First-principles data

Formula & Symmetry & System & Theory & Remark & A_iso(²⁵Mg) [MHz] & b(²⁵Mg) = (A∥ − a)/2 [MHz] \\
\hline
MgO & - & pair made of gallium incorporated on the magnesium sublattice and sodium incorporated on the magnesium sublattice, charge -1, spin 1/2, about C2v symmetry, nucleus: Mg with 6 O at 2.03 to 2.12 Å, 4.31 Å from the atom with the most spin, mean of 2 alike & HSE06 & this charge is never the stable one; the isotropic part lacks core polarization & -7.29 & -0.33 \\
monoclinic ZrO2 & P21/c, #14 & pair made of chlorine incorporated on the oxygen sublattice and magnesium incorporated on the zirconium sublattice, charge -2, spin 1/2, on the O site with 3 Zr at a mean 2.09 Å, about C1 symmetry, nucleus: Mg with 5 O at 1.97 to 2.25 Å and 1 Cl at 2.35 Å, part of the defect, 4.63 Å from the atom with the most spin & r2SCAN on HSE06 geometries & the isotropic part lacks core polarization & 0.03 & -0.02 \\
BN & F-43m & Mg on B's site, charge 0, spin 1/2, about C3v symmetry, nucleus: Mg with 4 N at 1.82 to 1.87 Å, part of the defect, 1.87 Å from the atom with the most spin & DD-PBE0 on HSE06 geometries & the isotropic part lacks core polarization & 9.41 & -3.54 \\
AlN & - & pair made of calcium incorporated on the aluminum sublattice and magnesium incorporated on the aluminum sublattice, charge +1, spin 3/2, about Cs symmetry, nucleus: Mg with 4 N at 1.98 to 2.11 Å, part of the defect, 2.11 Å from the atom with the most spin & PBEsol on HSE06 geometries & a state with opposed spins is lower; the ground state is unsure; the isotropic part lacks core polarization & 1.14 & -0.25 \\
cubic C & Fd-3m, #227 & pair made of a substitutional magnesium atom and a substitutional tin atom, charge -1, spin 1/2, about C1 symmetry, nucleus: Mg with 9 C at 1.82 to 2.07 Å and 1 Sn at 2.30 Å, part of the defect, 1.82 Å from the atom with the most spin & HSE06 & the isotropic part lacks core polarization & 3.56 & -0.34 \\
beta-SiC & - & magnesium incorporated on the silicon sublattice, 3C polytype, charge -1, spin 1/2, about C3v symmetry, nucleus: Mg with 4 C at 2.06 to 2.20 Å, part of the defect, 2.2 Å from the atom with the most spin & r2SCAN on HSE06 geometries & the isotropic part lacks core polarization & 4.63 & -3.15 \\
theta-Al2O3 & C2/m, #12 & pair made of magnesium incorporated on the aluminum sublattice and silicon incorporated on the aluminum sublattice, charge +1, spin 1/2, on the Al site with 4 O at a mean 1.77 Å and the Al site with 6 O at a mean 1.93 Å, about C1 symmetry, nucleus: Mg with 6 O at 1.98 to 2.12 Å, part of the defect, 2.12 Å from the atom with the most spin & PBEsol on HSE06 geometries & HSE06, which gave the structure, may spread the hole too far; the isotropic part lacks core polarization & 1.25 & -0.12 \\
GaAs & - & pair made of magnesium incorporated on the gallium sublattice and hydrogen at an interstitial site, charge -1, spin 1/2, about Cs symmetry, nucleus: Mg with 1 H at 2.08 Å and 4 As at 2.53 to 2.58 Å, part of the defect, 2.08 Å from the atom with the most spin & PBEsol on HSE06 geometries & this charge is never the stable one; not fully relaxed; the isotropic part lacks core polarization & -2.14 & -0.19 \\